layer of atomically adsorbed fluorine on the (131) face of C54 TiSi$_2$ terminated by Si and Ti (indexed with a < b < c), simulation cell of 1.11 nm² in the surface plane by RPBE//rev-vdW-DF2 (remark: not checked against measurements) -> adsorbate formation energy averaged over the layer, 12.7 nm⁻², with the chemical potential set by F$_2$(g) -3.51 eV
monoclinic gallium(III) oxide, gallium-site copper (Cu$_{Ga}$), charge +1, spin 3/2, on the Ga site with 6 O at a mean 2.00 Å, about Cs symmetry, nucleus: O with 3 Ga at 1.88 to 2.10 Å and 1 Cu at 1.94 Å, 1.94 Å from the atom with the most spin by HSE06 -> net p-electron spin within the atom's projector augmented-wave sphere 0.173 electrons
fluorinated α-Al2O3(0001), with 15.3 F per nm², reaction Al(acac)2* + F* → Al vacancy + AlF(acac)2(g) at a top Al atom (originally bonded to 3 O and 3 F), 1.37 nm² cell by rev-vdW-DF2//r2SCAN+rVV10 (remark: not checked against measurements; a state may be metastable) -> E$_{des}$ of the etch product 1.76 eV
removal of one chlorine atom from an isolated TaCl$_4$I molecule to leave TaCl$_3$I by PBE0-D3(BJ)//ωB97X-D3(BJ) (remark: not checked against measurements) -> BDE(0 K) 3.59 eV